Computed values

Vac_{Ge}^0 (site 2 of 2) in Ge3N4 (P31c) (28-atom simulation cell) was studied in WC, where its net spin magnetic moment per cell equals 3.996 Bohr magnetons and its highest spin magnetic moment among all atomic sites equals 0.332 Bohr magnetons.